Calculations on the (201) facet of ZnIr5NiLi3 (Cm) (no spin) with DFT (PBEsol) yield an E_surf of 1.8 J m⁻². With r2SCAN meta-GGA, we obtain for the (211) facet of PdLa (Pm-3m) an E_surf of 0.8 J m⁻². With r2SCAN meta-GGA, we obtain for the (01-12) surface of MgBeBN (P-3m1) an E_surf of 1.5 J m⁻². With r2SCAN+rVV10, we obtain for the (100) facet of W2SmNaO8 (I-4) an E_surf of 1.2 J m⁻². Calculations on the (100) facet of InAuZn2Te4 (I-4) with r2SCAN meta-GGA yield an E_surf of 0.5 J m⁻². With r2SCAN meta-GGA, we obtain for the (130) facet of Zn10Mg5Ca3 (Cc) an E_surf of 0.9 J m⁻². With r2SCAN meta-GGA, we obtain for the (301) facet of CdAg2GeO4 (I-4) an E_surf of 0.7 J m⁻². With r2SCAN meta-GGA, we obtain for the (211) facet of oxygen difluoride (Aea2) an E_surf of 0.0 J m⁻². Calculations on the (010) facet of VCuRb2O4 (Pmn21) with r2SCAN meta-GGA yield an E_surf of 0.2 J m⁻². With r2SCAN meta-GGA, we obtain for the (01-18) surface of Zr6N5 (R-3m) an E_surf of 1.9 J m⁻². With r2SCAN meta-GGA, we obtain for the (100) surface of RuGa2Al (P42/mnm) an E_surf of 1.5 J m⁻². With r2SCAN meta-GGA, we obtain for the (100) facet of Al4Ru4Co4MnSc3 (P-43m) an E_surf of 2.1 J m⁻². Calculations on the (31-1) surface of CaGa4O7 (C2/c) with r2SCAN meta-GGA yield an E_surf of 1.1 J m⁻². With r2SCAN+rVV10, we obtain for the (001) facet of BF6P (P212121) (remark: perhaps lowered by a distortion) an E_surf of 0.1 J m⁻². Calculations on the (100) facet of thallium bismuth ditelluride (Fd-3m) with r2SCAN+rVV10 yield an E_surf of 0.3 J m⁻². With r2SCAN meta-GGA, we obtain for the (11-23) facet of WNbZr7 (R3) an E_surf of 1.8 J m⁻².